B2GP-PLYP-D3(BJ)//ωB97X-D3(BJ) run on gaseous BMe2(NHMe), name: dimethyl(methylamino)borane (remark: not checked against measurements) finished: adiabatic ionisation energy = 8.97 eV
r2SCAN on r2SCAN+rVV10 geometries run on OH-terminated α-cristobalite SiO₂(101) bearing 4.9 single Si–OH groups per square nanometer, Hf atom (in C12H15HfO; bonded to O and 10 C, and to O of the surface) of the adsorbed product of the step O-Hf(MeCp)2(OMe)* + H2O + H2O → O-Hf(MeCp)2(OH)* + MeOH + H2O (earlier: Hf(MeCp)2Me(OMe) binds at O-H and loses Me as CH4), surface concentration Γ = 0.61 nm⁻² (remark: the product may have lower forms) finished: ground-state Bader charge of Hf = 2.33 e, QTAIM charge of Hf in the presence of the core hole, including the hole's charge = 2.28 e, Bader electron gain ΔN of the adsorbate in response to core ionization (overestimates the transferred charge) = 0.19
HSE06-D3(BJ)//r2SCAN+rVV10 run on amorphous Si3N4 with 4.3 NH2 and 4.3 NH per nm², reaction N-H* + HfCl4 → N-HfCl3* + HCl at a full inhibitor layer of pivalic acid (bound by tBuCOOH + NH2* → C5H9O2* + NH3; 3.4 per nm²), 1.16 nm² cell (remark: not checked against measurements; from a constrained structure, not a true saddle; its edge-sharing tetrahedra may be unusually reactive; one patch of a glass that a learned potential made; the slab has a lower form) finished: ΔETS (vs. separated reactants) = 3.07 eV, surface reaction barrier starting from the adsorbed state = 3.52 eV, change in transition-state energy due to the inhibitor (inhibited − uninhibited, most favorable site on each) = 4.57 eV
RPBE on r2SCAN geometries run on molybdenum disilicide (space group I4/mmm), Ge diffusion via vacancies, occupying the Si lattice site, associated with a missing Si atom (remark: not checked against measurements; may not be converged with the cell's size) finished: solute–vacancy binding energy (positive = attractive) = 0.20 eV
r2SCAN+rVV10 run on hydrogenated amorphous silicon carbonitride (SiCN:H) with 39% H (modelled as Si36N22C28H54), one CO molecule, at one cell's bottleneck, centred 2 Å from the nearest atom of the undisturbed glass, closest contact C to H 2.14 Å (remark: not checked against measurements; the glass is a bond-switching model; for the intact gas, which may also react with the glass) finished: Ea for permeation (highest transition state on the easiest route through the glass vs. the free gas) = 0.32 eV, migration energy Em (deepest site to the peak of the lowest-barrier path across the glass) = 0.54 eV, change in the permeation barrier due to zero-point motion = 0.04 eV
PBEsol ΔSCF on HSE06+D3(BJ) geometries run on amorphous HfO₂/monolayer WSe₂ stack, W atom (bonded to 6 Se at 2.51 to 2.53 Å; 3.2 Å into the monolayer WSe2 from the interface) in a stack (remark: atoms' shifts narrowly missed their lab check; one small model of the interface) finished: core-level W 4f binding-energy shift (relative to the mean line inside the monolayer WSe2) = 0.00 eV, initial-state part of the W 4f shift (relative to the mean line inside the monolayer WSe2) = 0.00 eV, final-state (screening) part of the W 4f shift (relative to the mean line inside the monolayer WSe2) = 0.00 eV
r2SCAN+rVV10 run on Si(111) covered by 1 ML H (one per top Si atom), etch step (*Si)GeH2(OH) + HF(g) → *SiH + GeH2F(OH)(g) (HF breaking the last Ge-Si back bond), surface unit cell of 1.15 nm² finished: r(Ge-F) at the TS, bond formed = 2.10 Å, r(Si-H) at the TS, bond formed = 1.72 Å, r(F-H) at the TS, bond broken = 1.32 Å, r(Ge-Si) at the TS, bond broken = 2.76 Å, lower bound for the TS imaginary mode (magnitude) = 928 1/cm
LAK on r2SCAN geometries run on amorphous In-Ga-Zn oxide (In:Ga:Zn = 2:1:1), O atom (bonded to 1 Ga and 2 Zn; to 1 Ga and 3 Zn without the defect; 3.32 Å from the defect) at an O vacancy (charge +2; the missing O was bonded to 1 In, 2 Ga and 1 Zn; nearest metals Ga at 2.1 Å, Ga at 2.2 Å, In at 2.7 Å, Ga at 3.0 Å and Zn at 3.1 Å) (remark: such values missed their lab check; a learned potential made the glass; includes a lasting rearrangement of the glass) finished: electric quadrupole coupling constant C_Q of the O-17 nucleus = 5.07 MHz
r2SCAN+rVV10 run on slab model of the monoclinic Hf₀.₅Zr₀.₅O₂ (001) surface (P21/c, free-standing, 6 cation layers), Hf/Zr alternating plane by plane, 1×2 in-plane cell, unpassivated (remark: not checked against measurements) finished: average nearest-neighbour bond length in cation plane 1 counted inwards from the surface (mean of upper and lower faces) = 2.046 Å, average nearest-neighbour bond length in cation plane 2 counted inwards from the surface (mean of upper and lower faces) = 2.130 Å, average nearest-neighbour bond length in cation plane 3 counted inwards from the surface (mean of upper and lower faces) = 2.132 Å
rev-vdW-DF2 run on CH₂CHCH₂ adlayer on the Si-terminated IrSi(011) surface (axes b < a < c), 1.57 nm² surface supercell finished: φ (coverage 3.8 nm⁻²) = 4.04 eV, mean net charge per adsorbate from Bader analysis, coverage 3.8 per nm² = -0.96 e, φ (coverage 5.1 nm⁻²) = 4.67 eV, mean net charge per adsorbate from Bader analysis, coverage 5.1 per nm² = -0.63 e, φ (coverage 6.4 nm⁻²) = 4.29 eV, mean net charge per adsorbate from Bader analysis, coverage 6.4 per nm² = -0.55 e
ωB97M-V/SMD//B3LYP-D4 run on the second intermediate in the aqueous cleavage of the Si-N bond of Si(OH)3-N(SiH3)2 (a cluster model of silicon nitride) by HF2⁻ with NH4⁺, 3 further explicit waters, etchant at 1 mol/L, its parts already together, associative path; at this point: adduct finished: bond order (Wiberg) of the Si–N linkage to the departing fragment = 0.33, IAO atomic charge at the Si centre = 1.89 e, IAO charge q(N) of the leaving atom = -1.11 e, WBI of the newly formed Si–F bond = 0.51
r2SCAN ΔSCF on HSE06 geometries run on SiO₂/Si₀.₇₅Ge₀.₂₅(110) strained to Si, Si atom (bonded to 3 O at 1.61 to 1.64 Å and 1 Si at 2.38 Å; 1.1 Å from the defect's centre; 4.1 Å into the amorphous SiO2 from the interface) at an O vacancy (charge 0; 4.7 Å into the amorphous SiO2 from the interface) in a stack (remark: atoms' shifts narrowly missed their lab check; one small model of the interface; the frozen core made Si's shifts 12% too large in test molecules; includes this model's interface dipole) finished: Si 2p core-level shift relative to the mean binding energy inside defect-free Si₀.₇₅Ge₀.₂₅ = 3.14 eV
PBEsol on rescaled r2SCAN geometries run on cobalt monosilicide (space group P2₁3), substrate-free layer, 0.44 nm thick, parallel to the (100) plane, 8 atomic planes, Co/Si-terminated top and bottom, each cut 0.87 Å above the next Co/Si plane, 300 K, J ∥ higher-σ in-plane <100> axis (remark: not checked against measurements; the relaxation wasn't fully converged; functionals differ widely on its moments) finished: width-normalized ballistic conductance = 2.05 G₀/nm, area-normalized ballistic conductance = 0.361 ×10¹⁵ S/m², ballistic conductance per unit area relative to bulk = 4.78, σ/σ_bulk (same constant τ) = 5.50
r2SCAN+rVV10//rev-vdW-DF2 run on loss of a C atom from CH₂C* to give CH₂* + C* on an Al-terminated θ-CuAl₂(001) slab (remark: the same calculation in rev-vdW-DF2 missed its lab check) finished: activation barrier relative to the adsorbed reactant = 1.90 eV
B3LYP-D4/C-PCM run on second transition state in the aqueous cleavage of the Ge-Si bond of Ge(SiH3)(OH)2-SiH3 (a cluster model of SiGe) by HF with HCl, 3 further explicit waters, etchant at 1 mol/L, its parts already together, associative path; at this point: Ge-Si breaks and H transfer finished: Ge–Si(leaving group) distance = 2.651 Å, unsigned wavenumber of the imaginary mode = 913 1/cm
rev-vdW-DF2 with HSE06 band edges run on PZT 50/50 (space group R3m), Ge dopant on a Ti site, μi = μi(pure element) for every species (remark: not checked against measurements) finished: formation energy for EF in the middle of the band gap = 4.63 eV, favored charge state for the Fermi level at the gap center = 0.00 e
HSE06 run on C dangling bond (backed by three Si, a C adatom over a second-layer C) near the interface of nitrided SiO2 on the polar faces of 4H-SiC, 0.5 Å into the amorphous SiO2 from interface 1, the Si face, (0001), of 4H-SiC against nitrided SiO2, total charge 0, reaction: C• + H2 → C-H + H (remark: one path at one site in one model; this method missed its lab check) finished: IS energy referenced to the separated reactants, neutral dangling bond and gas-phase H₂ = 0.05 eV, ETS relative to neutral DB + H₂(g) = 0.37 eV, formation energy of the final state from the neutral dangling bond and gas-phase H₂ = -0.06 eV, E(separated products) − E(separated reactants) = -0.10 eV
HSE06 on r2SCAN+rVV10 geometries run on La_Ga at the 180° (213̄0) domain wall in wurtzite GaN, array of kinks spaced 2.5 cells apart on an IDB*, wall moves as the kinks move, defect of charge 0, wall area 87 Å²/defect (remark: not checked against measurements) finished: Ea for the wall step through the defect, easier direction = 0.827 eV, Ea for the wall step through the defect, harder direction = 0.855 eV, highest overall energy barrier for domain-wall motion past the defect in the easier direction = 1.325 eV, overall barrier to wall passage through the defect, higher-barrier direction = 1.412 eV, total barrier to moving the same area of domain wall with no defect present = 1.137 eV
HSE06 on r2SCAN+rVV10 geometries run on slab model of the monoclinic ZrO₂ (001) surface (P21/c, free-standing, 6 cation layers), each face losing 1 O per 27 Å² and gaining 2 Cl for every O lost (remark: not checked against measurements; the k-mesh can miss a band edge) finished: Eea relative to the bulk conduction-band edge (mean of both sides) = 3.88 eV
rev-vdW-DF2 run on Cu(hfac) adsorbed on Cu(111), hfac: hexafluoroacetylacetonate finished: shortest copper-copper bond from adsorbate to surface = 2.40 Å, longest intra-adsorbate Cu-O bond length = 2.09 Å, longest intra-adsorbate O-C bond length = 1.27 Å, largest C-C bond length inside the adsorbate = 1.55 Å, longest intra-adsorbate C-F bond length = 1.36 Å
r2SCAN+rVV10 run on bare a-HfO₂, ligand transfer O* + TiF4 → O-TiF3* + F*, which hands F to a top Hf atom (originally bonded to 5 O), surface unit cell of 1.19 nm² (remark: one patch of a glass that a learned potential made) finished: product-state length of the new F-Hf bond = 1.90 Å, product-state length of the new Ti-O bond = 1.79 Å
HSE06 on r2SCAN+rVV10 geometries run on 180° wall between polar domains on the (112̄0) plane of wurtzite Al₀.₈₃₃B₀.₁₆₇N, armchair IDB, one random alloy configuration, 240 sites (remark: not checked against measurements) finished: domain wall energy per unit area = 314 mJ/m², average domain wall migration barrier per unit area for a one-step advance of a flat wall = 295 mJ/m²
r2SCAN+rVV10 run on (0001)-oriented wurtzite Al₀.₆₇Sc₀.₃₃N between short-circuited silicon-terminated CoSi₂(111) electrodes, 8 cation planes thick, ordered alloy with zigzag chains of the rarer cation, fluorite-type CoSi2 strained to fit the film, abrupt single-domain model, polarized from bottom to top, with one N moved from the film's outermost layer into the electrode at the bottom interface, one per 83 Å², neutral cell (remark: not checked against measurements; an electrode reconstructed) finished: distance from the moved N to the nearest Co (after relaxation) = 2.06 Å
RPBE run on rhodium, substitutional Mn impurity (remark: the same calculation in PBEsol missed its lab check) finished: trace of the relaxation volume tensor = -0.7 Å³, biaxial strain coefficient of the formation energy, (111) plane, tensile strain positive = 15 meV/%, dE_f/dε (uniaxial stress ∥ [100], tensile ε > 0) = 4 meV/%
r2SCAN-D4//ωB97X-D3(BJ) run on the gas-phase ion-pair formation e⁻ + Ir(CO)(PH3) → Ir(CO)⁻ + PH3⁺ + e⁻ (remark: not checked against measurements; includes a large, rough spin-orbit shift) finished: thermochemical threshold at 0 K = 10.24 eV
r2SCAN+rVV10 run on isolated Ga atom on substrate-free 1T-HfS₂ single layer with a cross-layer S vacancy pair on nearest-neighbour top and bottom sites (remark: this method missed its lab check) finished: E_ads at the most favorable site, referenced to the isolated atom, positive for binding = 2.38 eV, adsorption energy at the most stable site relative to bulk Ga, negative if more stable than the bulk = 0.65 eV, relative energy of the deepest site (zero: adatom on pristine sheet) = -0.17 eV
ωB97X-D3(BJ) run on gaseous SnI4⁺, doublet, cation of: tin tetraiodide finished: Sn Hirshfeld charge = 0.37 e, min. signed Hirshfeld charge on one I atom = 0.10 e, most positive Hirshfeld charge on a single I atom = 0.21 e, Hirshfeld atomic spin population of tin = 0.01, lowest Hirshfeld spin population on a single I atom = -0.01, highest iodine atomic spin population (Hirshfeld) = 0.50
DD-RSH-CAM run on cubic indium oxide, Sr dopant on an In site, at the 8a Wyckoff position with 6 O nearest neighbours, average distance 2.18 Å (remark: this charge state isn't settled) finished: shortest Sr–O bond length, q = 0 = 2.37 Å, displacement of Sr from the lattice site in charge state 0 = 0.09 Å, shortest Sr–O bond length, q = -1 = 2.42 Å, displacement of Sr from the lattice site in charge state -1 = 0.00 Å
LAK on r2SCAN geometries run on amorphous In-Ga-Zn oxide (In:Ga:Zn = 2:3:1), O atom (bonded to 3 In and 1 Ga; 3.17 Å from the defect) at interstitial H (charge +1; as a hydroxyl; nearest metals Ga at 2.4 Å, Zn at 2.8 Å, In at 2.8 Å, In at 3.4 Å and In at 3.5 Å) (remark: such values missed their lab check; a learned potential made the glass) finished: electric quadrupole coupling constant C_Q of the O-17 nucleus = -2.49 MHz
transition-state theory with Eckart tunneling on PW6B95-D3(BJ)//ωB97X-D3(BJ) run on gas-phase ligand exchange Rh(acac)3 + AlH3 → RhH(acac)2 + AlH2(acac), acac: acetylacetonate (remark: not checked against measurements) finished: log10(k∞/cm³ molecule⁻¹ s⁻¹) at 100 °C = -17.6, log10(k∞/cm³ molecule⁻¹ s⁻¹) at 200 °C = -16.6, log10(k∞/cm³ molecule⁻¹ s⁻¹) at 300 °C = -15.9, log10(k∞/cm³ molecule⁻¹ s⁻¹) at 400 °C = -15.4
r2SCAN run on amorphous In-Zn-O with In:Zn = 5:1, In atom (bonded to 5 O at 2.00 to 2.24 Å), pristine, quenched model 2 (remark: such values missed their lab check, which had only other elements; a learned potential made the glass) finished: nuclear quadrupole interaction constant C_Q(¹¹⁵In) = -216 MHz, EFG asymmetry parameter η = 0.49
HISS run on monoclinic gallium oxide, As dopant on an O site, 3-fold Ga-coordinated O site, mean distance 1.91 Å, total magnetic moment 0 μB for q = +1 and 1 μB for q = 0, metastable configuration for q = +1 (remark: a lower electronic state was found; one charge is never the lowest (negative U); one vibration describes it poorly; the host also self-traps holes; such values missed their lab check) finished: emission FWHM at 0 K for hole capture in charge state 0 = 0.40 eV